Calculated properties

[rSCAN] CsRbH2Br3Cl (C2, monoclinic) (remark: doubtful: it includes the strain energy of another functional's geometry): formation energy referenced to the I422 phases of CsRbH2Cl4 and CsRbH2Br4 = -0.051 meV atom⁻¹
[AM05] CsRbH2Br2Cl2 (C2, monoclinic) (remark: doubtful: it includes the strain energy of another functional's geometry): formation energy referenced to the I422 phases of CsRbH2Cl4 and CsRbH2Br4 = 1.838 meV atom⁻¹